Computed values

V2Fe2Au in P4/mbm by r²SCAN → net magnetic moment 0.2 μB per atom
Sr2AuGaP in P21/m by r2SCAN+rVV10 → plasma frequency 2.63 eV, rms Fermi velocity 4.56 ×10⁵ m/s, resistivity times mean free path 37.1 ×10⁻¹⁶ Ω m², lowest plasma frequency 1.26 eV, highest plasma frequency 3.99 eV, resistivity times mean free path along best axis 19.6 ×10⁻¹⁶ Ω m²
CaCu(AsO4)(OH) in P212121 by r²SCAN → energy above hull 0.0 meV/atom, cohesive energy 4.58 eV/atom, density 4.34 g/cm³ [expt.: density = 4.33 g/cm³ (conichalcite, single crystal, natural crystal, minor V for As)]
CuPdSe<sub>3</sub> (copper palladium selenide) in P2<sub>1</sub>/m by r²SCAN → calculated band gap 0.0 eV
BiSb<sub>2</sub> (bismuth antimonide) in P-3m1 by r2SCAN+rVV10 → reflectance (450 nm) 78 %, reflectance (550 nm) 77 %, reflectance (633 nm) 70 %, reflectance (650 nm) 70 %
intermetallic Ti<sub>4</sub>FeCo in P4/mmm by r²SCAN → interband ε2 (3 eV) 20, interband ε2 (5 eV) 9.7
Mn<sub>5</sub>SnCl<sub>12</sub> (manganese tin chloride) in C2/m by r2SCAN+U+rVV10 → Curie temperature 15 K, mean field temperature 25 K, Curie Weiss temperature 20 K, magnon bandwidth 3.9 meV
Ni5Cu in P4/mmm by r²SCAN → bulk modulus 209 GPa
Rb<sub>2</sub>GdYS<sub>4</sub> (rubidium gadolinium yttrium sulfide) in P-3m1 by r2SCAN+rVV10 → net magnetic moment 0.0 μB per atom
MgMnO(PO4) in Cc by r2SCAN+U → calculated least direct gap 1.48 eV
V3B2 in P4/mbm by r²SCAN → electrons per atom (filled shells, V 3d) 3.9, band centre from the Fermi level (filled shells, V 3d) -1.99 eV, electrons per atom (filled shells, B 2p) 2.7, band centre from the Fermi level (filled shells, B 2p) -3.61 eV
Ca2Fe2N3 in C2/m by r²SCAN → formation energy -0.7 eV per atom
P2 Sc6 Se3 Zn1 in C2/m by r²SCAN → states at the Fermi level 0.35 per eV per atom
Au3 Se1 Te4 Y8 in R-3m by r2SCAN+rVV10 → interband ε2 (0.5 eV) 66, interband ε2 (0.75 eV) 29, interband ε2 (1 eV) 18, interband ε2 (1.25 eV) 10, interband ε2 (1.5 eV) 7.8, interband ε2 (2 eV) 5.4
Ta<sub>3</sub>NiB<sub>3</sub> (tantalum nickel boride) in Cmcm by r²SCAN → formation energy -0.8 eV per atom
C<sub>7</sub>H<sub>13</sub>N<sub>3</sub>O<sub>3</sub> in P2<sub>1</sub> by r2SCAN+rVV10 shifted to the HSE06 gap → onset of direct absorption at 1 per μm 5.21 eV, calculated onset above band gap 0.00 eV, onset of direct absorption at 10 per μm 5.21 eV, direct absorption at 589 nm 0.00 per μm, efficiency of an ideal solar cell 0.5 μm thick by direct absorption 0.0 %